{"formula": "gas-phase dissociative ionization e⁻ + AsH(NEtMe)2 → AsH(NEtMe)⁺ + NEtMe + 2 e⁻", "xc": "r²SCAN-D4//ωB97X-D3(BJ)", "remark": "not checked against measurements", "Eth (thermochemical, 0 K) [eV]": 8.67}
{"formula": "the gas-phase ion-pair formation e⁻ + Hf(vinyl)(NMe2)3 → Hf(NMe2)3⁺ + C2H3⁻ + e⁻", "xc": "B2GP-PLYP-D3(BJ)//ωB97X-D3(BJ)", "remark": "not checked against measurements", "Eth (thermochemical, 0 K) [eV]": 8.51}
{"formula": "gas-phase dissociative electron attachment e⁻ + RhCp(NH3) → Rh(NH3)⁻ (as loosely held pieces) + Cp", "xc": "PBE0-D3(BJ)//ωB97X-D3(BJ)", "remark": "not checked against measurements", "Eth (thermochemical, 0 K) [eV]": 2.96}
{"formula": "the gas-phase dissociative ionization e⁻ + TiF(NMe2) → TiF + NMe2⁺ (rearranged) + 2 e⁻", "xc": "CCSD(T)//ωB97X-D3(BJ)", "remark": "not checked against measurements", "Eth (thermochemical, 0 K) [eV]": 9.53}